Calculated properties

According to r²SCAN+SOC, Cs2TiBr6 (Fm-3m) has a hole-band spin splitting of 0.00 meV, a valence-band spin-splitting strength αv of 0.00 eV Å, a magnitude of the conduction-band spin splitting of 0.00 meV and a spin-splitting coefficient α for conduction electrons of 0.00 eV Å.
According to DFT-r2SCAN, Mg3Co3Si8 (F-43m, cubic) has an E_form of -0.23 eV atom⁻¹.
According to DFT-r2SCAN, TiTa3Mn4 (P4/mmm, tetragonal) has a magnetic moment on the titanium atom of -0.22 μ_B.
At the DFT-r2SCAN level, 121Sb Mössbauer spectroscopy of Pb2CmSbO6 (C2/c, monoclinic) shows an antimony isomer shift referenced to InSb of 7.93 mm/s, an eQV_zz(Sb) of -1.70 mm/s, a Vzz(Sb) of 3.88 ×10²¹ V/m² and an asymmetry parameter η of the Sb EFG tensor of 0.28.
According to DFT-r2SCAN, Sc3SbSe2 (C2/c) has a volume-normalized absorption cross section of a small nanosphere in water (400–700 nm) of 15 μm²/μm³ and a volume-normalized absorption cross section of a small nanosphere in water (700–1350 nm) of 18 μm²/μm³.
According to r²SCAN+rVV10, La3AlSe2 (Immm, orthorhombic) has a dNN(La–Se) of 3.05 Å and a dNN(La–Al) of 3.09 Å.
At the r²SCAN+U level, Cs3NpBr6 (P21/c, monoclinic) shows a n(Cs 5p) per atom summed over filled states of 6.0, a cesium 5p band centre (filled states only, valence band top at zero) of -7.99 eV, a n(Np 6d) per atom summed over filled states of 1.7, a n(Np 5f) per atom summed over filled states of 4.2, a neptunium 5f band centre (filled states only, valence band top at zero) of -0.31 eV and a n(Br 4p) per atom summed over filled states of 5.6.
At the DFT-r2SCAN level, HfRh3Ge2 (P63/mmc, hexagonal) shows an imaginary part of the interband dielectric function at 3 eV of 17 and an imaginary part of the interband dielectric function at 5 eV of 9.8.
At the r²SCAN+U level, Ag4CuF7 (P-1, triclinic) shows an average volume per atom of 13.8 Å^3/atom.
According to DFT-r2SCAN, PrIrGe (Pnma) has a density of states at the Fermi energy of 0.37 per eV per atom.
According to DFT-r2SCAN, Pd5Au6Bi (Immm) has a mean Pd Bader volume of 15.7 Å³, a mean Au Bader volume of 18.1 Å³ and a mean Bi Bader volume of 18.6 Å³.
According to DFT-r2SCAN, ZrPtAl (Pnma) has an imaginary part of the interband dielectric function at 3 eV of 12 and an imaginary part of the interband dielectric function at 5 eV of 10.